Crystal  Case  Method  Remark  Result
RuCl₂(CO)₃ adsorbed on the Al-terminated RuAl(100) surface  -  r²SCAN+rVV10//rev-vdW-DF2  the same calculation in rev-vdW-DF2 missed its lab check on binding energies; some starts fell apart, so it may be short-lived  Gibbs free energy change on adsorption (harmonic) at 200 °C and 10 Pa -3.17 eV; Gibbs free energy change on adsorption (harmonic) at 300 °C and 10 Pa -2.89 eV; Gibbs free energy change on adsorption (harmonic) at 400 °C and 10 Pa -2.61 eV
reaction CHFI₂(g) + e⁻ → CHI₂⁻(g) + F(g)  -  ωB97M-V//ωB97X-D3(BJ)  not checked against measurements  thermochemical reaction threshold ΔE(0 K) 2.58 eV
O vacancy with one H inside, in amorphous GaZnO (cation ratio Ga:Zn = 5:1)  Fermi level at the conduction band minimum, against ½O2 and ½H2  HSE06  a learned potential made the glass; not checked against measurements  σ(E_f) over sites, q = +1 0.41 eV; σ(E_f) over sites, q = -1 0.42 eV
clean Cu(111)  one impact of a neutral 25 eV Cl atom, incident along the normal, on a line that passes 0.71 Å from Cu at the top and 1.90 Å from Cu at the top, slab at 0 K, depths below the host's highest atom, negative above it  r²SCAN molecular dynamics  one trajectory, not a mean  kinetic energy of the substrate at t = 0.7 fs 0.00 eV; kinetic energy of the substrate at t = 5.9 fs 0.00 eV; kinetic energy of the substrate at t = 11 fs 0.01 eV; kinetic energy of the substrate at t = 16.3 fs 0.29 eV; kinetic energy of the substrate at t = 19.1 fs 3.09 eV; kinetic energy of the substrate at t = 25.6 fs 14.68 eV